Simulation summary

Q: What does DD-PBE0 give for amorphous Ga2O3 with one added water molecule (intact or forming two hydroxyl groups) (Fermi level set to the conduction-band minimum, against water vapor) (remark: a learned potential made the glass; not checked against measurements, and a related check on crystals missed; without dispersion)?
A: The standard deviation over sites beside voids of the formation energy, charge 0, as two hydroxyls is 0.51 eV and the site-to-site scatter (1σ) of the formation energy next to voids, q = 0, molecular is 0.44 eV.

Q: What does HISS give for an interstitial O2 molecule in amorphous In-Ga oxide (In:Ga = 3:1) (Fermi level at the conduction band minimum, against O2 gas) (remark: a learned potential made the glass; not checked against measurements, and a related check on crystals missed; without dispersion)?
A: The site-to-site standard deviation of the formation energy E_f in the 0 charge state (sites beside voids) is 0.24 eV, the site-to-site standard deviation of the formation energy E_f in the -1 charge state (sites beside voids) is 0.40 eV and the site-to-site standard deviation of the formation energy E_f in the -2 charge state (sites beside voids) is 0.30 eV.